First-principles data

Formula & Symmetry & System & Method & E$_f$ [eV atom⁻¹] & experiment \\
\hline
Sn$_3$Se$_3$S & P2$_1$/m & - & r²SCAN & -0.43 & - \\
TlNaO$_2$ & R-3m & - & r²SCAN & -1.22 & - \\
K2NiF4-type potassium tetrafluorocobaltate(II) & I4/mmm & - & HSE & -2.75 & - \\
CaCoNiSi2 & I-4m2 & - & GGA-PBEsol & -0.67 & - \\
tetragonal indium monotelluride & I4/mcm & - & r2SCAN+rVV10 & -0.37 & formation enthalpy = -17.2 kcal/mol (298 K) \\
Pt3Si & Pm-3m & - & r²SCAN & -0.31 & Pt3Si (phase not stated): formation enthalpy = -211 kJ/mol, or -0.546 eV/atom (298 K) \\
IrSc$_3$C$_4$ & C2/m & - & r²SCAN & -0.62 & - \\
Na2PdP2O7 & C2/c & - & r2SCAN+rVV10 & -2.14 & - \\
Na$_2$GeTe$_4$ & P2$_1$/c & - & HSEsol & -0.48 & - \\
ZrV6P4 & P-6m2 & - & r²SCAN & -0.96 & - \\
CdCu$_2$SiTe$_2$Se$_2$ & Fmm2 & - & r²SCAN & -0.34 & - \\
CoNiGa2 & P4/mmm & - & r²SCAN & -0.28 & - \\
FeCo14Ga & Cmmm & - & r²SCAN & -0.05 & - \\
ScBiSe$_3$ & Pnma & - & rev-vdW-DF2 & -1.04 & - \\
InAsTe$_3$ & P2$_1$/m & - & r2SCAN+rVV10 & -0.19 & - \\
PdTi & P4/nmm & no spin & r²SCAN & -0.53 & - \\